DFT results

orthorhombic Fe₃Al₂ in Fdd2 by MACE-MPA-0 (machine-learned potential) (remark: without LO-TO splitting) -> highest optical phonon frequency at Γ 330 1/cm
tetragonal Tl₂SeBr₆ in I4/m by PET-OMat-S (machine-learned potential) (remark: without LO-TO splitting) -> highest optical phonon frequency at Γ 204 1/cm
rhombohedral HgZn₂S₂Se in R3m by MACE-MPA-0 (machine-learned potential) (remark: without LO-TO splitting) -> highest optical phonon frequency at Γ 293 1/cm
orthorhombic MnPt₅ in Cmmm by PBEsol (remark: without LO-TO splitting) -> highest optical phonon frequency at Γ 219 1/cm
tetragonal Ag₅Se₄ in I4/m by PBEsol (remark: without LO-TO splitting) -> highest optical phonon frequency at Γ 236 1/cm
ScFeSi in I4/mmm by MACE-MPA-0 (machine-learned potential) (remark: without LO-TO splitting) -> highest optical phonon frequency at Γ 338 1/cm
YScCu in I4mm by PET-OMat-S (machine-learned potential) (remark: without LO-TO splitting) -> highest optical phonon frequency at Γ 172 1/cm
tetragonal Ag₂AuVS₄ in I4̄2m by MACE-MPA-0 (machine-learned potential) (remark: without LO-TO splitting) -> highest optical phonon frequency at Γ 359 1/cm
orthorhombic Ca₂AlSi in Amm2 by PBEsol (remark: without LO-TO splitting) -> highest optical phonon frequency at Γ 349 1/cm
monoclinic HfTiPt₂Se₈ in C2 by rVV10 (remark: without LO-TO splitting) -> highest optical phonon frequency at Γ 276 1/cm
cubic Rb₂OsF₆ in Fm3̄m by PBEsol (remark: without LO-TO splitting) -> highest optical phonon frequency at Γ 603 1/cm
Hf2CuIn in I4/mmm by PBEsol (remark: without LO-TO splitting) -> highest optical phonon frequency at Γ 181 1/cm
tetragonal MnFe₂Ni in I4/mmm by PET-OMat-S (machine-learned potential) (remark: without LO-TO splitting) -> highest optical phonon frequency at Γ 265 1/cm
triclinic CrGe₂F₆ in P1̄ by rVV10 (remark: without LO-TO splitting) -> highest optical phonon frequency at Γ 489 1/cm
trigonal Cs₂FeF₆ in P3̄m1 by PET-OMat-S (machine-learned potential) (remark: without LO-TO splitting) -> highest optical phonon frequency at Γ 519 1/cm
tetragonal Co₅Pt₄Ni₄ in I4/m by EAM (force field) (remark: without LO-TO splitting) -> highest optical phonon frequency at Γ 265 1/cm
rhombohedral LaRh₂NiGa₄ in R3̄m by PBEsol (remark: without LO-TO splitting) -> highest optical phonon frequency at Γ 221 1/cm
monoclinic YWN₃ in C2/m by PBEsol (remark: without LO-TO splitting) -> highest optical phonon frequency at Γ 922 1/cm
orthorhombic LaZn₂In in Pmma by PBEsol (remark: without LO-TO splitting) -> highest optical phonon frequency at Γ 206 1/cm
tetragonal Pt₂AuZn₃ in P4/mmm by PBEsol (remark: without LO-TO splitting) -> highest optical phonon frequency at Γ 213 1/cm
tetragonal Nb₅In in P4/mmm by PET-OMAD-S (machine-learned potential) (remark: without LO-TO splitting) -> highest optical phonon frequency at Γ 208 1/cm
Ag8P in I4/mmm by PET-OMat-S (machine-learned potential) (remark: without LO-TO splitting) -> highest optical phonon frequency at Γ 140 1/cm
orthorhombic BaCa₂Sn in Cmcm by PBEsol (remark: without LO-TO splitting) -> highest optical phonon frequency at Γ 178 1/cm
tetragonal TiNi₈ in I4/mmm by MEAM (force field) (remark: without LO-TO splitting) -> highest optical phonon frequency at Γ 288 1/cm
CaAg2TeSe4 in Imma by PBEsol (remark: without LO-TO splitting) -> highest optical phonon frequency at Γ 221 1/cm
orthorhombic Hg₂Zn₃Se₅ in Imm2 by SevenNet-0 (machine-learned potential) (remark: without LO-TO splitting) -> highest optical phonon frequency at Γ 194 1/cm
NiHfAs2 in P4/nmm by PET-OMat-S (machine-learned potential) (remark: without LO-TO splitting) -> highest optical phonon frequency at Γ 239 1/cm
tetragonal La₂SbTe₃ in P4/nmm by PBEsol (remark: without LO-TO splitting) -> highest optical phonon frequency at Γ 159 1/cm
monoclinic HfW₃C₄ in C2/m by MACE-MPA-0 (machine-learned potential) (remark: without LO-TO splitting) -> highest optical phonon frequency at Γ 616 1/cm
Pd4BiAs3 in Imm2 by PBEsol (remark: without LO-TO splitting) -> highest optical phonon frequency at Γ 237 1/cm
rhombohedral WTi₂VC₄ in R3m by PBEsol (remark: without LO-TO splitting) -> highest optical phonon frequency at Γ 730 1/cm
Hf2CrRh in P4/mmm by MACE-MPA-0 (machine-learned potential) (remark: without LO-TO splitting) -> highest optical phonon frequency at Γ 220 1/cm